Calculated properties

compound, space group, method, remark, heat of formation [eV atom⁻¹]
BaSrCd₄, F-43m, HSE06, doubtful: it includes the strain energy of another functional's geometry, -0.3